We ran HSE06 hybrid DFT on AgAu₃ (Pmm2) (at p = 4.5 GPa) (remark: without LO-TO splitting) and found that its highest optical phonon frequency at Γ is 164 cm-1.